rhombohedral Rb3Ce3CdS8 (R-3m)
functional: DFT-HSE06
calculated band gap: 1.09 eV

orthorhombic YFe2Co2B (Cmm2)
functional: DFT-r2SCAN
electron occupation of the 4d subshell per yttrium atom: 2.3
band center ε_4d − EF of occupied Y states: -2.63 eV
electron occupation of the 3d subshell per iron atom: 6.7
band center ε_3d − EF of occupied Fe states: -2.71 eV
electron occupation of the 3d subshell per cobalt atom: 7.8
band center ε_3d − EF of occupied Co states: -2.48 eV

monoclinic NaCu4O(PO4)2Cl (P21/c)
functional: r2SCAN+U
magnetization M: 0.00 Bohr magnetons per atom

tetragonal BaYZn2 (P4/mmm)
functional: DFT-r2SCAN
width of the hyperbolic region: 0.00 eV
average interband dielectric loss factor ε″ over the 800–2500 nm band: 25

K3CdBr5 (I4/mcm)
functional: r2SCAN+rVV10
E(VB) − E(VB−1): 0.14 eV

Cu2Ti3Sb(PO4)6 (R3)
functional: r2SCAN+U
energy offset ΔE to the next same-spin valence band: 0.00 eV
energy offset to the valence-band maximum of the other spin channel: 0.00 eV

rhombohedral YSc5 (R32)
functional: DFT-r2SCAN
D(EF): 0.84 per eV per atom

tetragonal Zr2TiO6 (P42/mnm)
functional: DFT-r2SCAN
slope of Eg versus pressure: 18.0 meV/GPa
calculated V(dE_g/dV): -3.88 eV
calculated aV (lowest direct gap): -3.35 eV
bulk modulus (K): 216 GPa

orthorhombic MgZnSe2 (Pmc21)
functional: r2SCAN+rVV10
slope of Eg versus pressure: 68.2 meV/GPa
calculated V(dE_g/dV): -3.97 eV
calculated aV (lowest direct gap): -3.97 eV
bulk modulus (K): 58.2 GPa

rhombohedral BaCo(SeO4)2 (R-3)
functional: r2SCAN+U
effective mass of holes in the a–b plane: 4.0 mₑ

CuAu14Al (Amm2)
functional: DFT-r2SCAN
partial DOS of Cu 3d states at EF per eV and Cu atom: 0.10
partial DOS of Au 5d states at EF per eV and Au atom: 0.093
partial DOS of Al 3p states at EF per eV and Al atom: 0.46

trigonal AgCoPuCl6 (P-31c)
functional: r2SCAN+U
V/N: 25.3 Å³/atom

tetragonal InSn2Br5 (I4/mcm)
functional: r2SCAN+rVV10
average In Bader charge: 0.77 e
average Sn Bader charge: 1.18 e
average Br Bader charge: -0.63 e

monoclinic C10H5Ag2N3O4 (Cc)
functional: r2SCAN+rVV10 shifted to the HSE06 gap
long-wavelength limit of the optical refractive index n∞: 1.93
high-frequency dielectric constant ε∞: 3.73
index of refraction n for 589 nm light: 2.01
zero-frequency electronic birefringence Δn(0): 0.445
birefringence at 589 nm: 0.521
Abbe number Vd: 14

Pt2GaCrO8 (Cmmm)
functional: DFT-r2SCAN
electron occupation of the 3d subshell per chromium atom: 4.0
band center ε_3d − EF of occupied Cr states: -3.31 eV
electron occupation of the 2p subshell per oxygen atom: 4.8
band center ε_2p − EF of occupied O states: -4.09 eV

monoclinic PdH2S4O14 (P21/c)
functional: r2SCAN+rVV10
magnetization M: 0.10 Bohr magnetons per atom